Simulation summary

Q: What does PET-OMat-S (machine-learned potential) give for HgBiAs [R3m] (remark: doubtful: it relaxed to a cell whose proportions differ from the given one's by over 8%; without LO-TO splitting)?
A: The highest optical phonon frequency at Γ is 197 cm⁻¹.

Task: estimate the DFT (PBEsol) result for KMgTlF4 [I4mm] (remark: without LO-TO splitting).
Answer: highest optical phonon frequency at Γ 455 cm⁻¹